ωB97X-D3(BJ) predicts that the transition state for formation of MoO$_2$(SiCl$_3$)I and HI from MoO$_2$I$_2$ and SiHCl$_3$ by homogeneous vapor-phase silylation (on the singlet surface) has an interatomic distance R(Mo-I) of the cleaving bond of 2.98 Å, a Mayer bond index of the breaking Mo···I bond of 0.53, an interatomic distance R(H-Si) of the cleaving bond of 2.09 Å, a Mayer bond index of the breaking H···Si bond of 0.08, a bond-forming Mo···Si distance of 2.62 Å and a Mayer bond order of the forming Mo-Si bond of 0.76.